According to r²SCAN ΔSCF on r²SCAN+rVV10 geometries, a C atom (in C11H10Co2O5; bonded to O and Co, and to Cu of the surface; C-O 1.16 Å, C-Co 1.76 Å, C-surface Cu 2.19 Å; one of 2 alike) of the adsorbed product of the step CCTBA → CO* + C11H10Co2O5* (CCTBA dissociates at its Co-C bond) on clean (111) surface of copper (adsorbate coverage of 1.14 per nm²) (remark: not checked against measurements; the product may have lower forms) has a core-level C 1s binding-energy shift (relative to C bonded to O and Co in gaseous CCTBA, a mean over 6 such atoms, after adding the adsorbate-free surface's work function) of -2.45 eV, an initial-state part of the C 1s shift (relative to C bonded to O and Co in gaseous CCTBA, a mean over 6 such atoms, after adding the adsorbate-free surface's work function) of 0.05 eV and a final-state (screening) part of the C 1s shift (relative to C bonded to O and Co in gaseous CCTBA, a mean over 6 such atoms, after adding the adsorbate-free surface's work function) of -2.50 eV. According to PBEsol ΔSCF on r²SCAN+rVV10 geometries, a C atom (bonded to 3 H and N; C-N 1.50 Å) of intact adsorbed Hf(NEtMe)4 on SiO2 (amorphous, dried, strained and exposed Si, free OH: 1.4/nm²) (adsorbate coverage of 0.69 per nm²) (remark: not checked against measurements; one small patch, and a learned potential made the glass; the surface is metastable, as it has a lower form; at best metastable, as a reacted form is lower) has a C 1s core-level shift (CLS) vs. C bonded to 3 H and N in gas-phase TEMAH, averaged over 4 such atoms of 0.77 eV. At the r²SCAN ΔSCF on r²SCAN+rVV10 geometries level, a C atom (in C5H7O2; bonded to H and 2 C) of reacted acetylacetone (enol) (split into C5H7O2 (on In) and H (on O)) on hydroxyl-terminated bixbyite In2O3(111) with 3.4 bridging OH groups per square nanometer (adsorbate coverage of 0.56 per nm²) (remark: not checked against measurements; other products may be lower) shows a C 1s core-level shift with respect to the C bound to H and 2 C atoms in gaseous Hacac of -1.47 eV, an initial-state part of the C 1s shift (relative to C bonded to H and 2 C in gaseous Hacac) of -0.22 eV and a final-state (screening) part of the C 1s shift (relative to C bonded to H and 2 C in gaseous Hacac) of -1.25 eV. According to r²SCAN ΔSCF on r²SCAN+rVV10 geometries, a C atom (bonded to 3 H and C) of intact adsorbed Pt(MeCp)Me3 on amorphous InGaZnO4 surface at a coverage of 6.9 OH per nm² (adsorbate coverage of 0.86 per nm²) (remark: not checked against measurements; one small patch, and a learned potential made the glass; the surface is metastable, as it has a lower form; partly dissociated, with a bond stretched by over 18%; a bond of the surface opens) has a core-level C 1s binding-energy shift (relative to C bonded to 3 H and C in gaseous Pt(MeCp)Me3) of -1.10 eV, an initial-state part of the C 1s shift (relative to C bonded to 3 H and C in gaseous Pt(MeCp)Me3) of -0.26 eV and a final-state (screening) part of the C 1s shift (relative to C bonded to 3 H and C in gaseous Pt(MeCp)Me3) of -0.84 eV. According to r²SCAN ΔSCF on r²SCAN+rVV10 geometries, a C atom (in C6H19AlN3; bonded to 3 H and N; one of 6 alike) of reacted Al(NMe2)3 (turned into C6H19AlN3 (with H from the slab, on Hf and O)) on amorphous HfO2 with 6.7 OH per nm² (coverage 0.84 per nm²) (remark: not checked against measurements; one small patch, and a learned potential made the glass; other products may be lower) has a C 1s XPS chemical shift from C bound to 3 H and one N in gas-phase Al[N(CH3)2]3 of -0.13 eV, an initial-state part of the C 1s shift (relative to C bonded to 3 H and N in gaseous Al(NMe2)3) of 0.89 eV and a final-state (screening) part of the C 1s shift (relative to C bonded to 3 H and N in gaseous Al(NMe2)3) of -1.02 eV. According to r²SCAN ΔSCF on r²SCAN+rVV10 geometries, a C atom (in C5H5; bonded to H and 2 C, and to Mo of the surface) of the adsorbed product of the step CoCp2 → Co(C5H5)* + C5H5* on bare Mo(110) (coverage 0.89 per nm²) (remark: not checked against measurements; the product may have lower forms) has an E_B(C 1s) + Φ(adsorbate-free surface) − E_B(C 1s of C bonded to 4 H in gas-phase CH4) of -2.14 eV, a C 1s binding-energy shift excluding final-state relaxation, with the pre-adsorption surface work function added (reference: C bonded to 4 H in gas-phase CH4) of 2.17 eV and a final-state (FS) term of the C 1s CLS (ref. C bound to 4 H in CH4 gas, adsorbate-free surface WF added) of -4.31 eV. According to PBEsol ΔSCF on r²SCAN+rVV10 geometries, a C atom (in C9H17N2Zr; bonded to 3 H and N; one of 4 alike) of the adsorbed product of the step ZrCp(NMe2)3 → Zr(C5H5)(NMe2)2* + NMe2* on pristine p(2×2)-reconstructed Ge(100) with buckled dimers (adsorbate coverage of 0.78 per nm²) (remark: not checked against measurements; the product may have lower forms) has a C 1s core-level shift (CLS) referenced to C with 3 H and one N as bonded neighbors in an isolated ZrCp(NMe2)3 molecule of -0.32 eV. According to RPBE ΔSCF on r²SCAN+rVV10 geometries, a C atom (in C6H7; bonded to 3 H and C) of reacted Pt(MeCp)Me3 (split into C3H9Pt (on Al) and C6H7 (on Al)) on bare Al(111) (coverage 0.91 per nm²) (remark: not checked against measurements; other products may be lower; the hole is probably overscreened in this small cell; a charge-transfer final state, so the main line may lie higher) has a core-level C 1s binding-energy shift (relative to C bonded to 3 H and C in gaseous Pt(MeCp)Me3, after adding the adsorbate-free surface's work function) of -1.20 eV.